DFT results

crystal, space group, system, method, remark, result
In3SeF7, P3m1, "sheet, 2 layers", HISS, -, theoretical VBM–CBM gap 4.6 eV
Co5Ag3, P3m1, -, r2SCAN meta-GGA, -, E_f 0.3 eV per atom
ZrCu7Al5, Cm, "neutral Al vacancy (next to 4 Al, 6 Cu and 2 Zr), 26-atom cell, from the pure elements", HSE06 hybrid DFT, doubtful: it includes the strain energy of another functional's geometry, formation energy E_f 2.4 eV
Zn3CdSe2Te2, Cm, "(010) surface plane, 10.5 Å thick", HSE06 hybrid DFT, -, theoretical Eg^dir 2.407 eV
CoCN2, P63/mmc, "neutral C-on-N antisite, 32-atom cell", r2SCAN+rVV10, -, D(E) averaged from about 0.4 eV below to about 0.4 eV above EF 0.322 states/eV per atom
TaMo2C2, P4/mbm, -, rev-vdW-DF2, -, D(E) averaged from about 0.4 eV below to about 0.4 eV above EF 0.576 states/eV per atom
AlZn5Ag2, I4/mmm, "neutral point defect V_Ag, pure-element reservoirs, 32-atom supercell", HSE06 hybrid DFT, doubtful: it includes the strain energy of another functional's geometry, formation energy E_f 0.2 eV
Ga2InSc2N5, C2/m, "(100) surface plane, 10.4 Å thick", HSE06 hybrid DFT, -, theoretical VBM–CBM gap 1.3 eV
CrInBF6, P1, "point defect O_F (site 4 of 6), 16.7% O-doped", DD-RSH-CAM, -, theoretical largest energy gap near the Fermi level 3.971 eV; theoretical energy separation between the highest filled and lowest empty states 3.971 eV; net spin magnetisation per cell 3 μ_B; highest spin moment of any atom 3.278 μ_B
RuY2F2, I4/mmm, -, PET-MAD-S 1.6 (machine-learned potential), -, average volume per atom 16 Å³ per atom
face-centered cubic platinum, -, "point defect Mg_Pt, substituted fraction x = 1/27", PET-OMAD-S (machine-learned potential), -, substitutional energy -2.5 eV
Fe8TiY3, Cm, "point defect Al_Fe (site 2 of 4), substituted fraction x = 1/24", GGA-PBEsol, doubtful, D(E) averaged from about 0.4 eV below to about 0.4 eV above EF 0.931 states/eV per atom; spin polarization near the Fermi level -12.31 %; net spin magnetisation per cell 32.24 μ_B; highest spin moment of any atom 1.841 μ_B
Pt3IrGe4, Pm, -, r2SCAN meta-GGA, -, a 5.653 angstrom; lattice constant b 3.702 angstrom; c-axis lattice parameter 6.159 angstrom
AuPt3, P4/mmm, "(110) surface plane, 5.9 Å thick", r2SCAN meta-GGA, -, surface energy 1.8 J m⁻²
Al4GaP4As, Cm, "neutral point defect V_P (site 1 of 4), supercell of 30 atoms", HSE06 hybrid DFT, "doubtful: the k-mesh, or the interpolation on it, may be too coarse", theoretical largest energy gap near the Fermi level 1.599 eV; net spin magnetisation per cell 0.250 μ_B; highest spin moment of any atom 0.025 μ_B
InSc, P4/mmm, "point defect Hf_Sc, substituted fraction x = 1/16", vdW-DF-cx, -, D(E) averaged from about 0.4 eV below to about 0.4 eV above EF 0.879 states/eV per atom
SnTaHf2S8, P3m1, -, optB88-vdW, -, D(E) averaged from about 0.4 eV below to about 0.4 eV above EF 0.203 states/eV per atom
Nb3KRb2O9, P3m1, -, N12, -, isotropic shear modulus μ (Hill approximation) 31.10 GPa; polycrystalline Young's modulus (Hill) 84.46 GPa; second-order elastic constant C11 202.3 GPa; second-order elastic constant C12 66.81 GPa; second-order elastic constant C13 37.96 GPa; second-order elastic constant C33 203.1 GPa
SnMnCa2Se4, P2/m, -, PBEsol+DMFT, -, largest screened d-shell local moment in the paramagnetic phase 4.862 μ_B; maximum short-time (τ = 0) d-shell moment 4.876 μ_B
Ti4O5, I4/m, "point defect Pb_Ti, substituted fraction x = 1/16", r2SCAN meta-GGA, -, D(E) averaged from about 0.4 eV below to about 0.4 eV above EF 0.450 states/eV per atom
Ge2SnF8, C2/m, "nanosheet, 2-layer stack", optB88-vdW, -, electron band mass 0.99 mₑ
AgHg2BS4, Pmn21, "In substituting for Hg, 1 in 8", r2SCAN meta-GGA, -, substitutional energy -0.1 eV
ZnMg7, P-6m2, "neutral point defect Mg_Zn, supercell of 48 atoms", DFT-LDA, doubtful, D(E) averaged from about 0.4 eV below to about 0.4 eV above EF 0.344 states/eV per atom
CuZrSc4, P4/mmm, "neutral point defect N_i, pure-element reservoirs, 24-atom supercell", r2SCAN+rVV10, -, formation energy E_f -4.3 eV